Simulation summary

Compound & Case & Functional & Remark & Minimum Ru–Al separation [Å] & Minimum Ru–Cu separation [Å] & Bader partial charge on the Ru solute [e] & Solute-induced expansion normal to the boundary (relative to the clean boundary) [Å] \\
\hline
Ru on the Al site at the (101)[010] symmetric tilt grain boundary of θ-CuAl₂ & 1.08 solute atoms per nm² & r²SCAN & a lower structure of the clean boundary exists & 2.41 & 2.57 & -2.85 & 0.06 \\